With LDA, we obtain for Ga1 Zr2 (P6_3/mmc) a N(E) within ~0.2 eV of EF of 0.951 states/eV per atom.
Calculations on a neutral Mn-on-Sc antisite in ScMnPt2 (P4/mmm) (32-atom cell, from the pure elements) with r2SCAN+rVV10 yield an energy of formation of 1.4 eV.
With PBEsol, we obtain for K1 O2 Pr1 (R-3m) a computed band gap of 0.0 eV.
Calculations on CoRhAs2 (P21/m) with WC (remark: doubtful: it includes the strain energy of another functional's geometry) yield a formation energy per atom of -0.4 eV atom⁻¹.
Calculations on neutral Ar_i in Ba3 Ga2 Si2 (Immm) (35-atom supercell) with r²SCAN yield a maximum displacement of a host atom from its unrelaxed position of 0.284 Å.
Calculations on Cl6 In2 Rb1 Y1 (R3) with HSEsol yield a computed largest energy gap near the Fermi level of 4.256 eV and a computed energy gap between occupied and unoccupied states of 4.256 eV.
With HISS, we obtain for the (010) facet of Ba2 Cu2 Hf1 S5 (C2/m) (slab thickness = 7.8 Å) an EA of 2.4 eV.
With HSE06, we obtain for the (001) facet of Au5 Cu2 (C2/c) (slab thickness = 3.6 Å) a N(E) within ~0.2 eV of EF of 0.311 states/eV per atom.
With PBEsol, we obtain for a (110)-oriented film of Al3 Mg1 Ru2 (~9 Å thick, indexed on the ordered crystal's axes, outermost Al replaced by In) an electron work function of 4.3 eV.
Calculations on P_As in As1 Co4 Sb3 (Pmm2) (1 of 4 replaced) with r²SCAN yield a N(E) within ~0.4 eV of EF of 0.643 states/eV per atom.
Calculations on a (11-20)-oriented film of Al1 P1 S1 Zn1 (~13 Å thick, indexed on the ordered crystal's axes, outermost P replaced by N) with HSE06 yield a computed minimum vertical band gap of 2.762 eV.
With PBEsol, we obtain for neutral Vac_V in Si6 Ti1 V2 (C222) (36-atom supercell) a N(E) within ~0.4 eV of EF of 0.390 states/eV per atom.